Calculated properties

transition-state theory on HSE06-D3(BJ)//r²SCAN+rVV10 gives the reaction BH3(g) → BH2* + H* (dissociative adsorption) at facing atoms of two dimer rows (bare Si and bare Si) on unpassivated, adsorbate-free Si(001) surface, 2×1 (2.36 nm² simulation cell) (remark: r2SCAN+rVV10 missed its lab check on barriers; the path was followed in a higher electronic state) a log10(k/s⁻¹) from the adsorbed state at 400 °C of 7.1, a log10(k/s⁻¹) from the adsorbed state at 600 °C of 8.2, a log10(k/s⁻¹) from the adsorbed state at 800 °C of 8.9 and a log10(k/s⁻¹) from the adsorbed state at 1000 °C of 9.4.